First-principles data

compound, symmetry, theory, remark, result
tetragonal Pt₆AgAuZn₄, I4/mmm, PET-OMat-S (machine-learned potential), -, incompressibility 169 GPa
monoclinic silicon(IV) fluoride (SiF₄), C2/c, rVV10, doubtful, hole eff. mass (directional harmonic avg.) 7.029 m_0